First-principles data

Crystal	Case	Functional	Remark	Result
amorphous Al2O3 with 7.2 OH per nm²	reaction O-H* + WF6 → O-WF5* + HF (first ligand exchange), 1.11 nm² cell	r2SCAN+rVV10	one patch of a glass that a learned potential made; other bonds change too	W-O bond length of the newly formed bond in the product 1.76 Å
unpassivated monoclinic HfO2(-111) surface	reaction WCl5 → WCl4* + Cl* (dissociative adsorption), 1.31 nm² slab cell	r2SCAN+rVV10	-	W-O bond length of the newly formed bond in the product 1.77 Å; Cl-Hf bond length of the newly formed bond in the product 2.40 Å